Relaxed structures from a DFT study of gaseous Ti(NEt2)4; name: tetrakis(diethylamido)titanium

They can include metastable forms and fragments. An ion may have rearranged or come apart. Learned potentials proposed many of the starting structures.

The neutral form of Ti(NEt2)4 (16 C, 40 H, 4 N and 1 Ti atoms, singlet), relaxed in ωB97X-D3(BJ):
61
pbc="F F F"
Ti 0.139 -0.082 0.039
C 2.363 0.829 2.122
C 1.632 -0.42 2.605
N 0.509 -0.817 1.765
C -0.246 -1.927 2.337
C -1.194 -1.513 3.465
H 2.781 0.686 1.116
H 1.689 1.697 2.083
H 3.191 1.069 2.807
H 2.355 -1.259 2.682
H 1.278 -0.236 3.637
H 0.458 -2.698 2.711
H -0.826 -2.411 1.537
H -1.736 -2.386 3.865
H -0.653 -1.045 4.302
H -1.936 -0.787 3.098
C 3.584 -1.7 -0.593
C 2.202 -1.489 -1.213
N 1.668 -0.138 -1.079
C 2.388 0.923 -1.757
C 2.287 0.86 -3.282
H 3.567 -1.462 0.481
H 4.35 -1.07 -1.072
H 3.9 -2.749 -0.707
H 2.221 -1.799 -2.276
H 1.494 -2.182 -0.723
H 3.454 0.929 -1.459
H 1.978 1.882 -1.406
H 1.232 0.882 -3.599
H 2.74 -0.061 -3.682
H 2.807 1.713 -3.746
C -3.616 -0.335 -0.909
C -2.52 -1.06 -0.127
N -1.226 -1.11 -0.793
C -1.162 -1.89 -2.018
C -1.251 -3.4 -1.792
H -3.301 0.691 -1.147
H -4.545 -0.285 -0.317
H -3.854 -0.848 -1.853
H -2.864 -2.079 0.137
H -2.383 -0.545 0.839
H -0.213 -1.652 -2.521
H -1.958 -1.578 -2.721
H -1.163 -3.947 -2.745
H -2.21 -3.688 -1.333
H -0.444 -3.739 -1.123
C -0.183 3.766 -1.046
C -0.819 2.379 -0.938
N -0.519 1.681 0.306
C -0.95 2.326 1.534
C -2.457 2.58 1.616
H -0.617 4.464 -0.313
H 0.901 3.718 -0.859
H -0.346 4.193 -2.048
H -0.46 1.751 -1.775
H -1.911 2.471 -1.095
H -0.414 3.285 1.682
H -0.651 1.674 2.368
H -2.797 3.297 0.853
H -3.019 1.644 1.473
H -2.724 2.996 2.601

The cation of Ti(NEt2)4 (16 C, 40 H, 4 N and 1 Ti atoms, charge +1, doublet), relaxed in ωB97X-D3(BJ):
61
pbc="F F F"
Ti -0.138 0.193 -0.103
C 2.207 1.147 2.028
C 1.573 -0.128 2.558
N 0.545 -0.699 1.714
C -0.036 -1.929 2.226
C 0.845 -3.145 1.902
H 2.717 0.971 1.071
H 1.451 1.93 1.877
H 2.948 1.514 2.753
H 2.336 -0.912 2.728
H 1.115 0.038 3.552
H -1.023 -2.06 1.761
H -0.163 -1.844 3.319
H 0.346 -4.053 2.271
H 0.994 -3.253 0.82
H 1.829 -3.075 2.388
C 1.894 1.229 -3.381
C 2.155 1.217 -1.877
N 1.387 0.2 -1.167
C 1.817 -1.187 -1.355
C 3.182 -1.518 -0.756
H 0.825 1.398 -3.593
H 2.187 0.281 -3.856
H 2.47 2.033 -3.865
H 3.231 1.072 -1.68
H 1.904 2.197 -1.446
H 1.795 -1.456 -2.426
H 1.06 -1.841 -0.881
H 3.202 -1.306 0.323
H 3.988 -0.941 -1.233
H 3.412 -2.584 -0.901
C -3.765 0.074 -0.909
C -2.805 -0.81 -0.118
N -1.479 -0.941 -0.736
C -1.447 -1.842 -1.892
C -1.404 -3.32 -1.509
H -3.351 1.086 -1.024
H -4.733 0.152 -0.391
H -3.959 -0.33 -1.914
H -3.241 -1.814 0.026
H -2.684 -0.391 0.894
H -0.576 -1.589 -2.513
H -2.329 -1.648 -2.525
H -1.417 -3.952 -2.41
H -2.269 -3.606 -0.892
H -0.49 -3.559 -0.942
C -0.006 3.908 -0.513
C -0.815 2.626 -0.697
N -0.893 1.783 0.495
C -1.813 2.239 1.524
C -1.645 1.488 2.837
H -0.492 4.577 0.212
H 1.005 3.686 -0.14
H 0.082 4.456 -1.463
H -0.366 2.028 -1.524
H -1.833 2.86 -1.058
H -2.855 2.14 1.161
H -1.652 3.315 1.707
H -1.805 0.405 2.715
H -0.641 1.647 3.256
H -2.378 1.844 3.576

The anion of Ti(NEt2)4 (16 C, 40 H, 4 N and 1 Ti atoms, charge -1, doublet), relaxed in ωB97X-D3(BJ):
61
pbc="F F F"
Ti 0.082 -0.095 0.198
C 0.525 1.88 -3.05
C 0.959 2.12 -1.595
N -0.014 1.736 -0.595
C -1.265 2.461 -0.645
C -1.146 3.966 -0.36
H 0.219 0.829 -3.176
H -0.328 2.517 -3.334
H 1.351 2.095 -3.752
H 1.875 1.532 -1.412
H 1.275 3.183 -1.492
H -1.795 2.339 -1.618
H -1.936 2.015 0.109
H -0.644 4.134 0.607
H -2.142 4.442 -0.324
H -0.559 4.485 -1.137
C 4.123 0.681 0.455
C 2.792 0.755 1.221
N 1.9 -0.358 0.995
C 2.388 -1.592 1.562
C 1.283 -2.641 1.674
H 4.739 1.58 0.636
H 3.938 0.6 -0.629
H 4.716 -0.198 0.758
H 2.27 1.684 0.933
H 3.03 0.86 2.308
H 2.811 -1.413 2.58
H 3.23 -2.029 0.974
H 0.486 -2.283 2.343
H 0.822 -2.834 0.691
H 1.675 -3.596 2.064
C -2.573 -2.445 -1.871
C -1.754 -1.149 -1.763
N -0.383 -1.314 -1.334
C 0.421 -1.988 -2.323
C 1.921 -1.792 -2.115
H -3.621 -2.231 -2.15
H -2.155 -3.121 -2.636
H -2.575 -2.984 -0.91
H -1.8 -0.633 -2.752
H -2.266 -0.473 -1.054
H 0.162 -1.623 -3.347
H 0.219 -3.085 -2.354
H 2.495 -2.329 -2.89
H 2.239 -2.157 -1.129
H 2.185 -0.725 -2.162
C -3.659 -1.161 1.533
C -2.157 -1.412 1.74
N -1.319 -0.242 1.634
C -1.528 0.696 2.713
C -0.327 1.62 2.913
H -4.232 -2.104 1.585
H -3.842 -0.7 0.549
H -4.062 -0.481 2.303
H -1.818 -2.151 0.994
H -2.032 -1.904 2.737
H -1.715 0.149 3.668
H -2.435 1.329 2.561
H 0.566 1.032 3.174
H -0.519 2.356 3.713
H -0.098 2.165 1.985
